First-principles data

We ran MEAM (force field) on the (100) surface of Pd5Cu2 in C2/m (16.4 Å film) and found that its surface energy γ is 1.34 J/m².

We ran PBEsol on beta-InGaO₃ and found that its ΔH_f is -1.78 eV per atom.

When ordered Sc₀.₂₅In₀.₂₅Al₀.₅N(112̄0) surface in P3m1 (5.0 Å slab) is calculated with PBE (remark: doubtful: it includes the strain energy of another functional's geometry), the surface energy γ is 1.53 J/m².

When ordered InAs₀.₆Sb₀.₄ in Cm is calculated with PBEsol, the cell parameter a is 14.66 Å, the cell length b is 4.439 Å, the c lattice constant is 10.84 Å, the density ρ is 5.653 g/cc, the average nearest-neighbor distance ⟨d_NN⟩ is 2.672 Å and the lattice parameter β (conventional cell) is 119.7 degrees.